PET-OMAD-S (machine-learned potential) gives Ag<sub>3</sub>AuRh<sub>2</sub>Zn<sub>6</sub> in I4mm, No. 107 a S-wave velocity of the polycrystalline material of 1.964 km/s and a Θ<sub>D</sub> (elastic) of 269.9 K. BEEF-vdW predicts that the (110) surface of Zr3In2Al in P4/mmm (4.4 Å film) has a workfunction of 3.9 eV. r2SCAN+D3(BJ) gives the (0 0 1) surface plane of AgHfTa in P4/nmm, No. 129 (9.6 Å film) a surface formation energy of 3.8 J m⁻². HSE12s gives the (1 0 1) surface plane of Ge<sub>3</sub>Ti<sub>4</sub>W in I4/mcm, No. 140 (11.3 Å film) a mean density of states in a window of roughly ±0.2 eV centred on E<sub>F</sub> of 0.532 states/eV per atom. LDA predicts that the (0 1 0) surface plane of Ag<sub>2</sub>Se<sub>2</sub>SnTe in Cmc2<sub>1</sub>, No. 36 (7.5 Å film) has a computed band gap E<sub>g</sub> of 0.6 eV. r2SCAN+SOC gives a vanadium-for-W substitution in TaW<sub>2</sub> in I4/mmm, No. 139 (1 in 18) (remark: doubtful: it includes the strain energy of another functional's geometry) a substitutional energy of 0.2 eV. HSE gives the (11-20) surface plane of HfN<sub>2</sub>Ti in R-3m, No. 166 (6.2 Å film) (remark: doubtful: it includes the strain energy of another functional's geometry) a surface formation energy of 3.0 J m⁻². HISS gives silicon(II) sulfide in Cmc2<sub>1</sub>, No. 36 a computed lowest direct bandgap of 1.215 eV. HSE12s predicts that the (0 1 0) surface plane of CoSi<sub>2</sub>Zr<sub>2</sub> in C2/m, No. 12 (3.8 Å film) has a mean density of states in a window of roughly ±0.2 eV centred on E<sub>F</sub> of 0.625 states/eV per atom. HSE gives Nb4GaC3 in P63/mmc a compression modulus of 241 GPa. HISS gives CsNpCuS3 in Cmcm a largest on-site spin moment of 2.897 μB. rVV10 gives a Sb-for-Sn substitution (Sb<sub>Sn</sub>) (site 1 of 3) in Sn<sub>5</sub>Te<sub>6</sub> in C2/m, No. 12 (1 in 15) a lattice parameter a of 7.698 Å, a lattice parameter b of 4.446 Å, a c of 21.97 Å, a mean dopant–neighbour distance over the 6 closest atoms of 3.142 Å and a relative change in mean atomic volume of 0.377 %.